First-principles data

1. HZO (HfZrO4) in P21, no. 4, Er-on-Hf substitution, an ordered alloy: DFT-HSE06 distance from the Er atom to its nearest neighbour, O (charge +1) 2.10 Å, displacement of the Er atom from the lattice site (charge +1) 0.25 Å, distance from the Er atom to its nearest neighbour, O (charge -1) 2.16 Å, displacement of the Er atom from the lattice site (charge -1) 0.04 Å
2. a Ga vacancy near the interface of Al2O3 on As-terminated In0.5Ga0.5As(001), 8.4 Å into the In0.5Ga0.5As from interface 2, the lower As-terminated (001) face of In0.5Ga0.5As against Al2O3, at a site bonded to 4 As: DFT-r2SCAN (remark: one site in one model; the defect moves or rebonds away from this site; the same calculation in HSE06 missed its lab check) effective correlation energy U (charge -1) -0.19 eV
3. amorphous In-Ga mixed oxide with a molar In-to-Ga ratio of 2:1, O atom (of a hydroxyl; neighbours In at 2.19 Å (which has 6 O), In at 2.34 Å (6 O), In at 2.49 Å (6 O); H at 0.979 Å; 0.98 Å from the defect) at interstitial H (charge +1; as a hydroxyl; nearest metals In at 2.5 Å, In at 2.7 Å, In at 2.7 Å, In at 2.8 Å and In at 2.9 Å), 1 eV broadening, energy scale calibrated to ZnO's measured peak: LAK with a full core hole on r2SCAN geometries (remark: such values missed their lab check; a learned potential made the glass) onset of the O K-edge absorption (where the cross-section reaches 0.25 Mb) 532.87 eV, centroid of the O K-edge absorption (over 528 to 548 eV) 539.17 eV, peak energy of the O K-edge absorption (1st of 3 peaks) 534.5 eV, peak energy of the O K-edge absorption (2nd of 3 peaks) 536.2 eV, peak energy of the O K-edge absorption (3rd of 3 peaks) 538.6 eV
4. (101) face of α-cristobalite (SiO2) bearing 4.9 NH2 per square nanometre, reaction N-H* + ZrCp(NMe2)3 → N-Zr(C5H5)(NMe2)2* + HNMe2 (first ligand exchange), 1.63 nm² cell: r2SCAN+rVV10 (remark: the surface is metastable, as it has a lower form) highest occupied level of the slab (before the step, relative to vacuum) -5.93 eV, lowest unoccupied level of the slab (before the step, relative to vacuum) -0.50 eV, change in the cell's outward dipole (at the transition state, from the surface before the step) -0.34 e Å, Hirshfeld charge of the reacting H atom (at the transition state) 0.05 e
5. fluorinated rutile GeO2(110), with 5.6 terminal F and 5.6 bridging F per nm², band of the symmetric Ge-F stretch of F bonded to two Ge (6 modes per cell), 1.1 nm² cell: rev-vdW-DF2 (remark: not checked against measurements) infrared intensity (per cell, field normal to the surface) 61 km/mol
6. 3C-SiC crystal (F-43m) with 3.0×10²¹ oxygen atoms per cubic centimeter incorporated on 6.25% of its silicon sites, periodic array of neutral dopants, at the undoped r2SCAN lattice, site symmetry mm2, no spin-orbit coupling: TASK on r2SCAN geometries (remark: not checked against measurements) share of the conduction band edge on O 2.4 %, spin splitting of the conduction band edge (minority minus majority) -0.053 eV
7. an extra Rb atom in porous organosilicate glass (SiCOH) with two methyl groups to three Si, charge 0, mean over cells' lowest sites: HSE06 on r2SCAN geometries (remark: not checked against measurements; the glass is a bond-switching model; charge or spin leaves the guest in some cells; an electronic state is unsure) solution energy (against a free Rb atom) -0.18 eV
8. titanium nitride (TiN) in Fm-3m, no. 225, In-on-Ti substitution, rich limits set by the pure elements or spontaneous vacancies, ignoring other compounds: RPBE on r2SCAN geometries (remark: not checked against measurements) solution energy (Ti-rich, In from bulk In) 4.98 eV, solution energy (N-rich, In from bulk In) 3.22 eV
9. amorphous indium gallium zinc oxide with an atomic ratio of In:Ga:Zn = 2:3:1, O atom (bonded to 3 In and 1 Ga; to 2 In and 1 Ga without the defect; 3.54 Å from the defect) at an O vacancy (charge +2; the missing O was bonded to 2 In, 1 Ga and 1 Zn; nearest metals In at 2.3 Å, In at 2.6 Å, Zn at 2.7 Å, Ga at 2.7 Å and In at 3.4 Å): DFT-r2SCAN (remark: such values missed their lab check; a learned potential made the glass) quadrupole coupling C_Q of ¹⁷O 3.01 MHz, field-gradient asymmetry η 0.80
10. Hf0.5Zr0.5O2:Ga (Pca2₁, 12.5% cation-site substitution, 3.12% of O sites vacant for charge balance), (001) film at -2% biaxial strain, one quasi-random Hf14Zr14Ga4O62 cell, lowest unconstrained path found for polarization reversal in 32 formula units: r2SCAN+rVV10 volume per cation site (at the transition state) 32.33 Å³, calculated band gap (at the transition state) 3.83 eV
11. Hf0.5Zr0.5O2:Sr (Pca2₁, 6.25% cation-site substitution, 3.12% of O sites vacant for charge balance), (001) film at 0% biaxial strain, one quasi-random Hf15Zr15Sr2O62 cell, uniform polarization reversal with the polar and spacer layers swapping roles: DFT-r2SCAN (remark: not checked against measurements) switching barrier 57.9 meV per formula unit, energy of the reversed state relative to the start, with the dopants left in place 50.1 meV per formula unit, spontaneous polarization (half the charge switched along c) 39.9 μC/cm²
12. monoclinic Hf0.5Zr0.5O2 (P21/c) alloyed with La and P at 3.12% and 3.12% of the metal sites, respectively, stress-free, one quasi-random Hf15Zr15LaPO64 cell: DFT-PBEsol (remark: not checked against measurements) mean optical permittivity 5.05